{"compound": "zinc blende ZnSe", "method": "vdW-DF-cx", "formation energy [eV/atom]": -0.66, "measured": "formation enthalpy = -163.2 kJ/mol (zincblende, 300 K)"}
{"compound": "tetragonal Rh2VSn", "space_group": "I4/mmm", "method": "r²SCAN+D3", "formation energy [eV/atom]": -0.51}